Computed values

DFT-r2SCAN predicts that a Si dangling bond (backed by three Si) with As in place of the Si near the interface of SiO2 on Si0.75Ge0.25(001) strained to Si (0.8 Å into the Si0.75Ge0.25 from interface 2) (remark: one site in one model; not checked against measurements) has a passivation reaction energy (negative if exothermic) exchanging atoms with grey As and Si (Fermi level at mid-gap of Si0.75Ge0.25) of -1.34 eV.
DFT-r2SCAN predicts that a Si dangling bond (backed by two Ge and one O) with As in place of the Si near the interface of HfO2/SiO2 on Si0.75Ge0.25(001) strained to Si (0.4 Å into the Si0.75Ge0.25 from interface 4, the lower (001) face of Si0.75Ge0.25 against SiO2) (remark: one site in one model; not checked against measurements) has a passivation reaction energy (negative if exothermic) exchanging atoms with grey As and Si (Fermi level at mid-gap of Si0.75Ge0.25) of -0.08 eV.